DFT results

formula & case & functional & remark & result \\
\hline
clean C54-TiSi2(001) surface & reaction C3H9Si* → CH3* + C2H6Si* at a full inhibitor layer of (dimethylamino)trimethylsilane (bound by SiMe3(NMe2) → SiC3H9* + C2H6N*; 1.3 per nm²), in-plane cell area 1.57 nm² & transition-state theory on r2SCAN+rVV10 & this method missed its lab check on layers' densities and losses; the slab has a lower form; with estimated vibrations & Arrhenius activation energy of the forward reaction at 250 °C 1.05 eV; forward Arrhenius parameter lg(A/s⁻¹) at 250 °C 13.6; log10 of the forward rate coefficient in s⁻¹ at 250 °C 3.4; base-10 logarithm of the per-site forward rate in s⁻¹ at 250 °C, assuming no reverse reaction 3.4 \\
Si(100)-(2×1) surface with one NH2 and one H per dimer and all NH2 groups aligned on one side of the row & reaction N-H* + HfCl4 → N-HfCl3* + HCl, 1.18 nm² slab cell, gas phase at 10 Pa & transition-state theory on ωB97M-V//r2SCAN+rVV10 & r2SCAN+rVV10 missed its lab check on sticking probabilities; the adsorbed by-product has given its proton to another atom; with estimated vibrations & log10(r_net / s⁻¹) per site at 150 °C, competing reactions neglected -10.5; log10(r_net / s⁻¹) per site at 250 °C, competing reactions neglected -5.4; log10(r_net / s⁻¹) per site at 350 °C, competing reactions neglected -2.0; log10(r_net / s⁻¹) per site at 450 °C, competing reactions neglected -0.4 \\
amorphous MoO3 with 4.1 OH per nm² (a model of molybdenum's native oxide) & reaction O-H* + HfCl4 → O-HfCl3* + HCl at a full inhibitor layer of pyridine (bound by pyridine → C5H4N* + H*; 2.0 per nm²), less one molecule per cell,, 1.46 nm² cell, gas at 10 Pa & transition-state theory on r2SCAN+rVV10 & not checked against measurements; a structure isn't fully relaxed; one patch of a glass that a learned potential made; with estimated vibrations & k_B T² d ln k_des/dT for the gaseous product at 250 °C 0.45 eV; log10(A_des / s⁻¹) for the gaseous product at 250 °C 15.6; log10[k_des(product) (s⁻¹)] at 250 °C 11.2 \\
Mo (110), bare & reaction C8H17S* → C8H17* + S* at a full inhibitor layer of 1-octanethiol (bound by OctSH → C8H17S* + ½ H2; 5.9 per nm²), in-plane cell area 1.54 nm² & optB88-vdW//r2SCAN+rVV10 & r2SCAN+rVV10 missed its lab check on layers' densities and losses; the products may lie far above their lowest places & ΔE_r (products adsorbed on the surface) 0.21 eV \\
W(110), with half a layer of O in threefold hollows (2×1) & reaction C3H9Si* → CH3* + C2H6Si* at a full inhibitor layer of (dimethylamino)trimethylsilane (bound by SiMe3(NMe2) → SiC3H9* + C2H6N*; 1.2 per nm²), 1.70 nm² cell & optB88-vdW//r2SCAN+rVV10 & r2SCAN+rVV10 missed its lab check on layers' densities and losses & barrier height 1.88 eV \\
amorphous HfO2 with 6.7 OH per nm² & reaction O-H* + HfCl4 → O-HfCl3* + HCl at a full inhibitor layer of FC6H4NH2 (bound by FC6H4NH2 + OH* → C6H5NF* + H2O; 3.3 per nm²), 1.19 nm² cell, gas at 10 Pa & transition-state theory on ωB97M-V//r2SCAN+rVV10 & not checked against measurements; from a constrained structure, not a true saddle; one patch of a glass that a learned potential made; the top may be a constrained point on the way into the layer; with estimated vibrations & Arrhenius activation energy at 250 °C, relative to the adsorbed state 0.45 eV; log10 of the surface reaction rate constant relative to the adsorbed state, k in s⁻¹, T = 250 °C 9.5; log10 of the reaction probability at 250 °C -0.9 \\
bare TiN(100) & reaction [CH3O3S]* + MoO2Cl2 → Cl* + [CH3O3S]MoO2Cl* at a full inhibitor layer of methanesulfonic acid (bound by MeSO3H → CH3SO3* + ½ H2; 5.6 per nm²), 1.78 nm² cell, gas at 10 Pa & transition-state theory on r2SCAN+rVV10 & not checked against measurements; from a constrained structure, not a true saddle; its electronic state is in doubt; with estimated vibrations & Arrhenius activation energy at 400 °C, relative to the adsorbed state 4.40 eV; log10 of the prefactor of the reaction from the adsorbed state in s⁻¹ at 400 °C 10.5; log10 of the surface reaction rate constant relative to the adsorbed state, k in s⁻¹, T = 400 °C -22.4 \\
Cu (111), bare & bis(ethylcyclopentadienyl)ruthenium adsorbed on a full inhibitor layer of thiophene (bound by thiophene → C4H3S* + ½ H2; 4.7 per nm²), less one molecule per cell,, 1.48 nm² slab cell, gas phase at 10 Pa & transition-state theory on rev-vdW-DF2//r2SCAN+rVV10 & not checked against measurements; with estimated vibrations & log10 of the equilibrium fractional coverage by the intact molecule at 250 °C, ignoring reactions -7.3 \\
NH2/NH-terminated amorphous Si3N4 (4.3 NH2/nm², 4.3 NH/nm²) & reaction [C6H5O]* + Ru(EtCp)2 → EtCp* + [C6H5O]Ru(EtCp) (Ru(EtCp)2 = bis(ethylcyclopentadienyl)ruthenium) at a full inhibitor layer of phenol (bound by phenol → C6H5O* + H*; 1.7 per nm²), less one molecule per cell,, in-plane cell area 1.16 nm² & optB88-vdW//r2SCAN+rVV10 & not checked against measurements; from a constrained structure, not a true saddle; its edge-sharing tetrahedra may be unusually reactive; one patch of a glass that a learned potential made; the slab has a lower form & E_TS − E(separated reactants) 3.85 eV; activation energy from the adsorbed state 5.35 eV \\
amorphous SiO2 with 4.1 OH/nm² & reaction C8H18O3P* + H2O → OctPO3H2 + OH* at a full inhibitor layer of octylphosphonic acid (bound by OctPO3H2 + OH* → PC8H18O3* + H2O; 4.1 per nm²), 1.45 nm² slab cell, gas phase at 10 Pa & transition-state theory on HSE06-D3(BJ)//r2SCAN+rVV10 & r2SCAN+rVV10 missed its lab check on layers' densities and losses; a higher saddle may lie on the way; no saddle was found; one patch of a glass that a learned potential made; the reference surface relaxed to a lower form; the slab has a lower form & log10 of the reaction probability at 250 °C -5.6 \\
bare amorphous Al2O3 substrate & reaction Ru(tmm)(CO)3 → Ru(tmm)(CO)2* + CO (Ru(tmm)(CO)3 = tricarbonyl(trimethylenemethane)ruthenium), in-plane cell area 1.11 nm² & HSE06-D3(BJ)//r2SCAN+rVV10 & r2SCAN+rVV10 missed its lab check on barriers; one patch of a glass that a learned potential made; the adsorbed molecule has a nearly broken bond & activation energy from the adsorbed state 1.32 eV \\
wurtzite CoO(0001) with 5.7 bridging OH per nm² (a model of cobalt's native oxide) & HfCl4 adsorbed on a full inhibitor layer of (dimethylamino)trimethylsilane (bound by SiMe3(NMe2) + H* → SiC3H9* + C2H7N; 2.8 per nm²), less one molecule per cell,, 1.40 nm² cell & transition-state theory on rev-vdW-DF2//r2SCAN+rVV10 & not checked against measurements; this method nearly closes the oxide's gap; with estimated vibrations & molecular desorption activation energy from the local Arrhenius slope at 250 °C 2.92 eV; log10 of the first-order rate constant for molecular desorption in s⁻¹ at 150 °C -16.9; log10 of the first-order rate constant for molecular desorption in s⁻¹ at 250 °C -10.2; log10 of the first-order rate constant for molecular desorption in s⁻¹ at 350 °C -5.7 \\
Si0.5Ge0.5(100)-(2×1), with one H on each dimer atom & reaction Ru(dmbd)(CO)3 → Ru(dmbd)(CO)2* + CO (Ru(dmbd)(CO)3 = tricarbonyl(2,3-dimethylbutadiene)ruthenium), 1.22 nm² cell & optB88-vdW//r2SCAN+rVV10 & not checked against measurements; one random arrangement of the alloy & ΔE_rxn (separated reactants → adsorbed products) 0.11 eV; overall energy change of reaction from isolated reactants to isolated products 0.29 eV; by-product desorption energy 0.18 eV \\
hydroxylated monoclinic ZrO2(-111), with 4.5 bridging OH per nm², carrying the product of O-H* + Ru(PhEt)(Et-chd) → O-Ru(PhEt)(Et-chd·H)* & H2 adsorbed, 1.33 nm² slab cell, gas phase at 10 Pa & transition-state theory on ωB97M-V//r2SCAN+rVV10 & not checked against measurements & log10 of the equilibrium fractional coverage by the intact molecule at 250 °C, ignoring reactions -7.0 \\
H-passivated 4H-SiC(0001) with one H atom per top-layer Si & reaction Si-H* + HfCp(NMe2)3 → Si-NMe2* + HfH(C5H5)(NMe2)2 (HfCp(NMe2)3 = (cyclopentadienyl)tris(dimethylamido)hafnium), in-plane cell area 0.98 nm² & r2SCAN+rVV10 & on the hexagonally stacked one of this polytype's two terraces & product-state length of the newly formed Si–N bond 1.73 Å \\
Ru (0001), bare & reaction [C3H5O]* + Ru(tmm)(CO)3 → [C3H5O]Ru(tmm)(CO)2* + CO (Ru(tmm)(CO)3 = tricarbonyl(trimethylenemethane)ruthenium) at a full inhibitor layer of acetone (bound by acetone → C3H5O* + ½ H2; 4.4 per nm²), 1.57 nm² slab cell, gas phase at 10 Pa & transition-state theory on r2SCAN+rVV10 & not checked against measurements; from a constrained structure, not a true saddle; with estimated vibrations & log10 of the prefactor of the reaction from the adsorbed state in s⁻¹ at 250 °C 12.5; log10 of the surface reaction rate constant relative to the adsorbed state, k in s⁻¹, T = 250 °C -10.2 \\